First-principles data

Te on Bi's site in Ba4Bi2O [I4mm] (site 2a at 0 0 0.53, in the growth that favours it most) was studied in r²SCAN+rVV10 with HSE06 band edges (remark: further charges may be stable), where its formation energy at the VBM for charge state +1 equals -0.93 eV and its formation energy at the VBM for charge state 0 equals 0.13 eV. Within DFT (r2SCAN), monoclinic SrTi2O5 [#5] is found to have a u_rms(Sr) along a at 298 K of 0.131 Å, a √⟨u_b²⟩ of Sr at 298 K of 0.076 Å, a 298 K rms displacement ⟨u_c²⟩^(1/2) of strontium atoms of 0.102 Å, a u_rms(Ti) along a at 298 K of 0.066 Å, a √⟨u_b²⟩ of Ti at 298 K of 0.061 Å and a 298 K rms displacement ⟨u_c²⟩^(1/2) of titanium atoms of 0.073 Å.